{"compound": "NaLaZrTiO6", "space_group": "No. 10", "method": "DFT (PBE)", "remark": "doubtful: the cell and its end members may not have kept one structure", "E_mix (ref. NaLaTi2O6 and NaLaZr2O6, both Cmmm) [meV per atom]": 15.97}